First-principles data

Crystal; Case; Functional; Remark; Result
polar orthorhombic (Pca21) Hf0.5Zr0.5O2 with Ce on 6.25% of the cation sites; (111) film at +2% biaxial strain, one quasi-random Hf15Zr15Ce2O64 cell; r²SCAN+rVV10; -; "average QTAIM atomic charge of Ce 2.42 e; average QTAIM atomic charge of Hf 2.74 e; average QTAIM atomic charge of Zr 2.69 e; average QTAIM atomic charge of O -1.35 e"
Cu + Kr system (two neutral atoms in free space); lowest electronic state found, relative to the separated-atom limit; scalar-relativistic r²SCAN; not checked against measurements; "interatomic potential energy U(r) at r = 0.6 Å 936.5 eV; interatomic potential energy U(r) at r = 0.7 Å 542.2 eV; interatomic potential energy U(r) at r = 0.8 Å 305.1 eV; interatomic potential energy U(r) at r = 0.9 Å 178.8 eV; interatomic potential energy U(r) at r = 1 Å 109.2 eV; interatomic potential energy U(r) at r = 1.1 Å 68.74 eV"
gas-phase reaction Sn(nBu)Cl3 → SnHCl3 + C4H8; C4H8: 1-butene; ωB97M(2)//PBE0-D3(BJ); not checked against measurements; Δ‡H at 298 K (one step) 287.7 kJ mol⁻¹
cyclo[CH(SiCl)CHCHCHCH] adsorbed on Si/Ti-terminated C54-TiSi2(131) (axes a < b < c); -; rev-vdW-DF2; some starts fell apart, so it may be short-lived; "intramolecular Si–C bond length of the adsorbed species 1.93 Å; r_max(C–C), adsorbate-internal bonds 1.57 Å"
bare NiAl(110) following chlorine adsorption, 13.0 × 10¹⁴ cm⁻² Cl added; 0.92 nm² surface cell; RPBE//r²SCAN+rVV10; "a rebuilt layer, which a real surface needn't reach; r2SCAN+rVV10 missed its lab check on level shifts"; "E_vac − E_F 6.04 eV; modification-induced work function change, ΔΦ 1.42 eV"
gaseous ScBr3; name: scandium tribromide; PBE0-D3(BJ)//ωB97X-D3(BJ); not checked against measurements; "ionization energy without geometry relaxation 10.26 eV; AIE 9.95 eV; vertical first electron affinity 1.81 eV; electron affinity (adiabatic) 2.04 eV; vertical detachment energy of the anion 2.29 eV"
gaseous YH(OMe)2; name: hydridodimethoxoyttrium; r²SCAN-D4//ωB97X-D3(BJ); not checked against measurements; "ionization energy without geometry relaxation 8.26 eV; adiabatic ionisation energy to the rearranged cation 7.24 eV; vertical first electron affinity 0.44 eV; electron affinity (adiabatic) 0.65 eV; vertical detachment energy of the anion 0.74 eV"
wurtzite-type Al0.67Sc0.33N with gallium substituted on 8.33% of the cation sites; (0001) film, -2% biaxial strain, one Al28Sc16Ga4N48 SQS, single-domain; DFT (LDA); the same calculation in r2SCAN+rVV10 missed its lab check; d33,f (clamped film, out-of-plane) 7.75 pm/V